First-principles data

compound & space group & case & method & remark & result \\
\hline
Ni₃Al₂ & Fdd2, orthorhombic & Pd_Ni (site 1 of 2), site fraction 1/18 & r2SCAN meta-GGA & - & unit cell dimension a 8.444 Å; lattice constant b 11.98 Å; c-axis lattice parameter 4.632 Å; average nearest-neighbor distance at the 12-coordinate dopant site 2.617 Å; ΔV/V (per-atom volumes) 1.472 % \\
Mg₂CuNiGe₂ & - & thin film exposing the (010) face, ~12 Å slab cut parallel to the {001} planes of the tetragonal parent structure & HSE06 hybrid DFT & - & calculated bandgap energy 0.00 eV \\
Fe₅PtPdNi₃ & P4mm, tetragonal & - & PET-OMat-S (machine-learned potential) & - & C44 119.8 GPa; ν_VRH 0.230; polycrystalline longitudinal elastic wave velocity vl 5.044 km/s; polycrystalline transverse sound velocity 2.989 km/s; Debye temperature from elastic constants 428.0 K \\
beta-MoB₂ & R-3m, rhombohedral & Fe_Mo, site fraction 1/8 & DFT-LDA & doubtful: it includes the strain energy of another functional's geometry & substitution energy E_sub 1.30 eV \\